DFT results

[HSE06 on r²SCAN geometries] amorphous indium-zinc oxide (1:1 In:Zn), Zn atom (bonded to 4 O; 3.72 Å from the defect) at interstitial H (charge -1; as a hydroxyl; nearest metals In at 2.7 Å, In at 2.7 Å, In at 2.9 Å, In at 3.1 Å and Zn at 3.1 Å) (remark: such values missed their lab check; a learned potential made the glass; it may ionize in a larger cell; metals trap two of the electrons, and in HSE06 such forms are almost never as stable as charge +1; includes a lasting rearrangement of the glass): ⁶⁷Zn C_Q = 19.5 MHz
[HSE06 on r²SCAN geometries] amorphous InGaZnO4 generated with a cooling rate of 3 K/ps, Zn atom (bonded to 4 O; 3.44 Å from the defect) at an O vacancy (charge 0; the missing O was bonded to 1 In, 1 Ga and 1 Zn; nearest metals Ga at 1.5 Å, Zn at 1.8 Å, In at 1.8 Å, In at 3.4 Å and Zn at 3.4 Å) (remark: such values missed their lab check; a learned potential made the glass; the sign means little, as η is near 1): ⁶⁷Zn C_Q = 20.7 MHz
[LAK on r²SCAN geometries] amorphous In-Ga-Zn-O (In:Ga:Zn = 1:1:2), Zn atom (bonded to 4 O; 3.37 Å from the defect) at interstitial H (charge -1; as a hydroxyl; nearest metals Ga at 2.3 Å, Zn at 2.4 Å, Zn at 2.5 Å, Zn at 2.5 Å and In at 3.1 Å) (remark: such values missed their lab check; a learned potential made the glass; it may ionize in a larger cell; metals trap two of the electrons, and in HSE06 such forms are almost never as stable as charge +1): ⁶⁷Zn C_Q = -18.6 MHz
[LAK on r²SCAN geometries] amorphous In-Ga-Zn oxide (In:Ga:Zn = 5:1:6), Zn atom (bonded to 5 O; 3.77 Å from the defect) at an O vacancy holding one H (charge -1; as H on metal; the missing O was bonded to 1 In, 1 Ga and 2 Zn; nearest metals Zn at 2.0 Å, In at 2.1 Å, Zn at 2.3 Å, Ga at 2.4 Å and Zn at 2.9 Å) (remark: such values missed their lab check; a learned potential made the glass; it may ionize in a larger cell; metals trap two of the electrons, and in HSE06 such forms are almost never as stable as charge +1; the sign means little, as η is near 1): ⁶⁷Zn C_Q = -23.4 MHz
[LAK on r²SCAN geometries] amorphous In-Ga-Zn-O (In:Ga:Zn = 2:1:2), Zn atom (neighbours O at 1.93, 1.98, 2.01 and 2.04 Å; nearest metal Zn at 3.02 Å; 3.02 Å from the defect) at interstitial H (charge +1; as a hydroxyl; nearest metals Ga at 2.4 Å, In at 2.4 Å, In at 2.7 Å, Zn at 2.8 Å and Zn at 3.0 Å) (remark: such values missed their lab check; a learned potential made the glass): ⁶⁷Zn C_Q = 12.0 MHz, quadrupolar asymmetry parameter ηQ = 0.54
[r²SCAN with semicore states] amorphous In-Ga-Zn oxide (In:Ga:Zn = 3:1:2), Zn atom (bonded to 4 O at 1.93 to 2.02 Å), defect-free, quenched sample 4 (remark: such values missed their lab check; a learned potential made the glass): ⁶⁷Zn C_Q = 17.0 MHz
[LAK on r²SCAN geometries] amorphous In-Ga-Zn-O (In:Ga:Zn = 1:3:6), Zn atom (bonded to 5 O; to 4 O without the defect; 3.84 Å from the defect) at interstitial H (charge -1; as a hydroxyl; nearest metals Zn at 2.4 Å, Zn at 2.5 Å, Zn at 2.6 Å, Ga at 2.6 Å and Zn at 3.0 Å) (remark: such values missed their lab check; a learned potential made the glass; metals trap two of the electrons, and in HSE06 such forms are almost never as stable as charge +1; includes a lasting rearrangement of the glass): ⁶⁷Zn C_Q = 31.9 MHz
[LAK on r²SCAN geometries] amorphous In-Ga-Zn-O (In:Ga:Zn = 1:1:4), Zn atom (bonded to 4 O; 3.45 Å from the defect) at an O vacancy (charge 0; the missing O was bonded to 1 Ga and 3 Zn; nearest metals Zn at 1.5 Å, Ga at 1.6 Å, Zn at 2.2 Å, Zn at 2.6 Å and Zn at 2.8 Å) (remark: such values missed their lab check; a learned potential made the glass; includes a lasting rearrangement of the glass): ⁶⁷Zn C_Q = 15.4 MHz
[HSE06 on r²SCAN geometries] amorphous In-Ga-Zn-O (In:Ga:Zn = 2:1:1), Zn atom (bonded to 4 O at 1.91 to 2.08 Å), defect-free, melt-quenched sample 1 (remark: such values missed their lab check; a learned potential made the glass; the sign means little, as η is near 1): ⁶⁷Zn C_Q = -22.5 MHz
[LAK on r²SCAN geometries] amorphous In-Ga-Zn-O (In:Ga:Zn = 1:3:2), Zn atom (neighbours O at 1.92, 1.96 and 1.98 Å; H at 1.76 Å; nearest metal Ga at 2.96 Å; 1.76 Å from the defect) at interstitial H (charge -1; as H on metal; nearest metals Zn at 1.8 Å, In at 1.8 Å, Ga at 2.6 Å, Zn at 2.9 Å and Zn at 3.0 Å) (remark: such values missed their lab check; a learned potential made the glass; usually not the lowest form at this charge): ⁶⁷Zn C_Q = 29.4 MHz, quadrupolar asymmetry parameter ηQ = 0.57
[LAK on r²SCAN geometries] amorphous indium-zinc oxide (1:5 In:Zn), Zn atom (bonded to 4 O; 3.06 Å from the defect) at an O vacancy holding two H (charge +2; as one H on metal and a hydroxyl; the missing O was bonded to 1 In and 3 Zn; nearest metals Zn at 1.9 Å, Zn at 2.2 Å, In at 2.3 Å, Zn at 2.8 Å and Zn at 3.1 Å) (remark: such values missed their lab check; a learned potential made the glass): ⁶⁷Zn C_Q = 19.1 MHz